Within GGA-PBEsol, zirconium monosulfide (No. 187) (in the TiS lattice) is found to have a ⟨d_NN⟩ of 2.449 angstrom and an average Zr-site bond length (6 nearest neighbors) of 2.449 angstrom.

Within r²SCAN, BaCu2Se2 (No. 139) (in the BaCu2S2 lattice) is found to have a ⟨d_NN⟩ of 2.592 angstrom and an average Se-site bond length (4 nearest neighbors) of 2.432 angstrom.

Within GGA-PBEsol, elemental sodium (No. 229) (shear strain of +2.25% between the [110] and [001] directions) (remark: doubtful) is found to have a ⟨d_NN⟩ of 3.575 angstrom, a shortest Na–neighbor distance in the first coordination shell of 3.575 angstrom and a maximum first-shell Na–neighbour separation r_max of 3.652 angstrom.

In3P2Sb (I-4m2) (on the lattice of In3P2As) was studied in GGA-PBEsol, where its ⟨d_NN⟩ equals 2.547 angstrom and its average Sb-site bond length (4 nearest neighbors) equals 2.705 angstrom.

ordered Sc0.5Al0.5N (No. 123) (ε = -1.5% along [110], all other strain components zero) was studied in GGA-PBEsol, where its ⟨d_NN⟩ equals 2.113 angstrom, its shortest Sc–neighbor distance in the first coordination shell equals 2.113 angstrom and its maximum first-shell Sc–neighbour separation r_max equals 2.155 angstrom.

AuGa2 (No. 225) ((001) in-plane biaxial strain of +3%, no out-of-plane cell relaxation) was studied in GGA-PBEsol, where its ⟨d_NN⟩ equals 2.688 angstrom, its shortest Au–neighbor distance in the first coordination shell equals 2.688 angstrom and its maximum first-shell Au–neighbour separation r_max equals 2.688 angstrom.

Ruddlesden-Popper Sr2TiO4 (I4/mmm) (-3% biaxial strain in the (001) plane, other dimensions held) was studied in GGA-PBEsol, where its ⟨d_NN⟩ equals 2.069 angstrom, its shortest Ti–neighbor distance in the first coordination shell equals 1.880 angstrom and its maximum first-shell Ti–neighbour separation r_max equals 1.996 angstrom.

SrSe (Fm-3m) (on the lattice of SrS) was studied in GGA-PBEsol, where its ⟨d_NN⟩ equals 2.989 angstrom and its average Se-site bond length (6 nearest neighbors) equals 2.989 angstrom.

Within GGA-PBEsol, NiAs-type SnCu (No. 194) (ε = +2% along [0001], all other strain components zero) is found to have a ⟨d_NN⟩ of 2.618 angstrom, a shortest Sn–neighbor distance in the first coordination shell of 2.695 angstrom and a maximum first-shell Sn–neighbour separation r_max of 2.695 angstrom.

Within GGA-PBEsol, titanium diboride (No. 191) (in the MgB2 lattice) is found to have a ⟨d_NN⟩ of 2.009 angstrom and an average Ti-site bond length (12 nearest neighbors) of 2.485 angstrom.